DFT results

Formula; Space group; Case; Theory; Result; experimental value
TiCo; P4/mmm; -; GGA-PBEsol; "density 7.016 g/cm³; mean distance to the nearest neighbour 2.542 Å; mean distance from Ti to its 12 nearest neighbours 2.672 Å; mean distance from Co to its 12 nearest neighbours 2.672 Å"; -
CV2; P-3m1; (11-20) facet, film thickness 5.7 Å; GGA-PBEsol; work function 3.81 eV; -
NiBrI; R3m; neutral interstitial iodine (I(i)), cell size N_atoms = 24; rev-vdW-DF2; largest shift of a host atom 2.703 Å; -
LiSbSe2; P21/m; (010) facet, film thickness 17.2 Å; GGA-PBE; electron affinity 4.50 eV; -
wurtzite AlSb; -; -; PBE0@PBE; calculated band gap 2.21 eV; AlSb (phase not stated): band gap = 1.6 eV (indirect, conduction minimum at X)
PbGeSSe; Pmn21; (100) facet, film thickness 10.2 Å; GGA-PBEsol; calculated band gap 0.50 eV; -
α-CaF2; -; (110) facet, film thickness 9.4 Å; GGA-PBE; ionization potential 6.58 eV; CaF2 (Fm-3m): ionisation energy = 11.96 eV (printed as work function, counted from valence band top)
NiSi2; Fm-3m; (111) surface, 12.4 Å film; GGA-PBEsol; surface energy 1.20 J/m²; -
ZnO; P42/mnm; (100) surface, 5.5 Å film; PBEsol+D3(BJ); ionization potential 5.54 eV; ZnO (P63mc): ionisation energy = 7.82 eV (photothreshold)
MgZnSe2; R3m; (11-20) facet, film thickness 8.3 Å; GGA-PBE; ionization potential 5.98 eV; -
Na4ZnCdS4; I222; (001) facet, film thickness 16.3 Å; r²SCAN; surface energy 0.35 J/m²; -
Si3H; -; nanosheet, F substituted for the outermost H atoms; DFT-LDA; ionization potential 6.65 eV; -